Calculated properties

Crystal  Space group  System  Theory  Remark  Result
HfOs2 Laves phase  -  r2SCAN-relaxed structure  HSE06  -  areal ballistic conductance for transport normal to the (0001) plane 0.554 ×10¹⁵ S/m²; areal ballistic conductance for transport normal to the (10-10) plane 0.377 ×10¹⁵ S/m²; areal ballistic conductance for transport normal to the (11-20) plane 0.381 ×10¹⁵ S/m²; areal ballistic conductance for transport normal to the (10-11) plane 0.441 ×10¹⁵ S/m²
LaAu2  P6/mmm  r2SCAN structure  r²SCAN  the lattice has imaginary phonons at 295 K in one or more functionals  areal ballistic conductance for transport normal to the (0001) plane 0.467 ×10¹⁵ S/m²; areal ballistic conductance for transport normal to the (10-10) plane 0.634 ×10¹⁵ S/m²; areal ballistic conductance for transport normal to the (11-20) plane 0.649 ×10¹⁵ S/m²; areal ballistic conductance for transport normal to the (10-11) plane 0.586 ×10¹⁵ S/m²
Ca3Pd  #62  r2SCAN-relaxed structure, c < a < b  r²SCAN + SOC  -  areal ballistic conductance for transport normal to the (001) plane 0.296 ×10¹⁵ S/m²; areal ballistic conductance for transport normal to the (100) plane 0.275 ×10¹⁵ S/m²; areal ballistic conductance for transport normal to the (010) plane 0.226 ×10¹⁵ S/m²; areal ballistic conductance for transport normal to the (110) plane 0.264 ×10¹⁵ S/m²; areal ballistic conductance for transport normal to the (101) plane 0.278 ×10¹⁵ S/m²; areal ballistic conductance for transport normal to the (011) plane 0.278 ×10¹⁵ S/m²
ordered ZrSb0.5P0.5  #194  r2SCAN-relaxed structure  HSE06  -  areal ballistic conductance for transport normal to the (0001) plane 0.158 ×10¹⁵ S/m²; areal ballistic conductance for transport normal to the (10-10) plane 0.196 ×10¹⁵ S/m²; areal ballistic conductance for transport normal to the (11-20) plane 0.200 ×10¹⁵ S/m²; areal ballistic conductance for transport normal to the (10-11) plane 0.196 ×10¹⁵ S/m²
TiSb2  #140  r2SCAN-relaxed structure  LAK  -  areal ballistic conductance for transport normal to the (001) plane 0.112 ×10¹⁵ S/m²; areal ballistic conductance for transport normal to the (100) plane 0.0981 ×10¹⁵ S/m²; areal ballistic conductance for transport normal to the (110) plane 0.0978 ×10¹⁵ S/m²; areal ballistic conductance for transport normal to the (101) plane 0.109 ×10¹⁵ S/m²; areal ballistic conductance for transport normal to the (111) plane 0.109 ×10¹⁵ S/m²
BaIrIn2  #63  after r2SCAN structural relaxation, unit cell with a < c < b  LAK  -  areal ballistic conductance for transport normal to the (111) plane 0.386 ×10¹⁵ S/m²
HfPtSi  Pnma  r2SCAN structure, axes b < a < c  HSE06  its Fermi surface is small, so slight doping could change this greatly  areal ballistic conductance for transport normal to the (001) plane 0.0342 ×10¹⁵ S/m²; areal ballistic conductance for transport normal to the (100) plane 0.0344 ×10¹⁵ S/m²; areal ballistic conductance for transport normal to the (010) plane 0.0546 ×10¹⁵ S/m²; areal ballistic conductance for transport normal to the (110) plane 0.0515 ×10¹⁵ S/m²; areal ballistic conductance for transport normal to the (101) plane 0.0349 ×10¹⁵ S/m²; areal ballistic conductance for transport normal to the (011) plane 0.0512 ×10¹⁵ S/m²
Cs5Cd2Tl11  #38  after r2SCAN structural relaxation, unit cell with a < c < b  PBEsol  -  areal ballistic conductance for transport normal to the (001) plane 0.0358 ×10¹⁵ S/m²; areal ballistic conductance for transport normal to the (100) plane 0.219 ×10¹⁵ S/m²; areal ballistic conductance for transport normal to the (010) plane 0.0522 ×10¹⁵ S/m²; areal ballistic conductance for transport normal to the (110) plane 0.210 ×10¹⁵ S/m²; areal ballistic conductance for transport normal to the (101) plane 0.203 ×10¹⁵ S/m²; areal ballistic conductance for transport normal to the (011) plane 0.0422 ×10¹⁵ S/m²
LaIr2Si2  I4/mmm  r2SCAN structure  r²SCAN + SOC  -  areal ballistic conductance for transport normal to the (001) plane 0.518 ×10¹⁵ S/m²; areal ballistic conductance for transport normal to the (100) plane 0.309 ×10¹⁵ S/m²; areal ballistic conductance for transport normal to the (110) plane 0.296 ×10¹⁵ S/m²; areal ballistic conductance for transport normal to the (101) plane 0.354 ×10¹⁵ S/m²; areal ballistic conductance for transport normal to the (111) plane 0.328 ×10¹⁵ S/m²
AuSb2  #205  r2SCAN-relaxed structure  r²SCAN + SOC  -  areal ballistic conductance for transport normal to the (001) plane 0.455 ×10¹⁵ S/m²; areal ballistic conductance for transport normal to the (110) plane 0.413 ×10¹⁵ S/m²; areal ballistic conductance for transport normal to the (111) plane 0.417 ×10¹⁵ S/m²
YMgIn  #189  r2SCAN-relaxed structure  HSE06  -  areal ballistic conductance for transport normal to the (0001) plane 0.121 ×10¹⁵ S/m²; areal ballistic conductance for transport normal to the (10-10) plane 0.0625 ×10¹⁵ S/m²; areal ballistic conductance for transport normal to the (11-20) plane 0.0610 ×10¹⁵ S/m²; areal ballistic conductance for transport normal to the (10-11) plane 0.107 ×10¹⁵ S/m²
Zr5Sn3S  #193  r2SCAN-relaxed structure  LAK  -  areal ballistic conductance for transport normal to the (0001) plane 0.326 ×10¹⁵ S/m²; areal ballistic conductance for transport normal to the (10-10) plane 0.184 ×10¹⁵ S/m²; areal ballistic conductance for transport normal to the (11-20) plane 0.189 ×10¹⁵ S/m²; areal ballistic conductance for transport normal to the (10-11) plane 0.288 ×10¹⁵ S/m²